Task: estimate the AMSET in r2SCAN with spin-orbit coupling result for ordered In₀.₅Ga₁.₅O₃ in Cm, No. 8 (temperature: 300, carriers: electrons, doping: 19).
Answer: μn at room temperature from AMSET 186 cm²/(V s), AMSET thermopower at n = 10¹⁹ cm⁻³ and T = 300 K -115 μV K⁻¹ and (S²σ)_max (n-type, T = 300 K, AMSET) 3.3 μW/(cm K²)

Q: What does r2SCAN+rVV10 give for HgMo3S6 in P6322?
A: The B0 is 32 GPa.

Q: What does r²SCAN give for Hf₁₄Zr₂C₉ in R3̄m, No. 166?
A: The volume per atom is 15.9 A^3/atom.

Q: What does Boltzmann equation in r2SCAN give for Pb₄Sn₂TaAsO₁₃ in P2₁, No. 4 (temperature: 300)?
A: The direction-averaged lattice contribution to the thermal conductivity at room temperature from Boltzmann transport theory at the r2SCAN level is 1.24 W/(m K), the smallest principal value of the lattice thermal conductivity tensor at room temperature from the Boltzmann transport equation with r²SCAN is 1.20 W/(m K), the ratio of largest to smallest principal lattice thermal conductivity at room temperature from the phonon Boltzmann equation at the r²SCAN level is 1.04, the mean phonon Γ/ω (r2SCAN, 300 K) is 3.6 % and the r2SCAN coherence fraction κC/(κP + κC) at room temperature is 49 %.

Task: estimate the r²SCAN result for Hf₄NH₅ in R3m, No. 160.
Answer: calculated band-gap energy 0.00 eV

Q: What does r2SCAN+rVV10 give for chalcopyrite MgSiP2 in I-42d?
A: The B0 is 80 GPa.

Q: What does Eliashberg theory (on r2SCAN's linear response, with PBEsol's spin-orbit correction) give for La₂IrSi in Amm2, No. 38?
A: The intrinsic coherence length ξ0 (r²SCAN, SOC-corrected where applicable) is 42 nm, the λ⟨ω²⟩ (r2SCAN, with any SOC correction) is 128 meV² and the logarithmic moment ω_log of the Eliashberg spectral function at the r2SCAN level, after any spin-orbit correction is 7.7 meV.

Task: estimate the r²SCAN result for beta1-NiZn.
Answer: B0 171 GPa

Q: What does r²SCAN give for FeScI in F-43m (no spin)?
A: The calculated smallest valence-to-conduction band separation at the same k-point is 0.48 eV.

Task: estimate the BSE on r2SCAN result for Ca₄(O₂)F₆ in C2/m, No. 12.
Answer: O K-edge linear dichroism 16.26 Mb and BSE depth of the lowest-energy O K-edge XAS peak below the CBM 5.7 eV

Q: What does r²SCAN give for Cu3TaTe4 in P-43m?
A: The volumetric mass density is 6.91 g/cc, the formation energy with respect to competing phases is -91 meV atom⁻¹ and the cohesive energy Ec is 3.92 eV per atom.

Q: What does HSE06 give for Li₆Hf₂Zr₅TiNi₈In₆Pb₂ in R3m, No. 160?
A: The volume per atom is 16.2 A^3/atom.